First-principles data

[PBEsol] H3 Hf1 Mn3 Si1 Ti1 (P6₃mc): B0 = 185 GPa